First-principles data

formula & case & functional & remark & result \\
\hline
α-cristobalite SiO$_{2}$(101) surface with 4.9 single silanol groups per nm² & Ir atom (in C6H8Ir; bonded to 4 C, and to O of the surface) of the adsorbed product of the step O-H* + Ir(MeCp)(chd) → O-Ir(chd)* + MeCpH (chd = 1,3-cyclohexadiene), coverage 0.61 per nm² & r2SCAN on r2SCAN+rVV10 geometries & the product may have lower forms & ground-state Bader charge of Ir 0.53 e; Bader atomic charge q(Ir) in the core-hole final state, hole charge counted 0.60 e; Bader electrons gained by the adsorbate upon core-hole creation (overestimates the charge transfer) 0.20 \\
interstitial Ir in amorphous MgSiO$_{3}$ & charge -1, mean over cells' lowest sites & r2SCAN & a learned potential made the glass & electrons lost by Ir according to Bader charge analysis -0.89 e; net spin magnetization 0.0 μ_B \\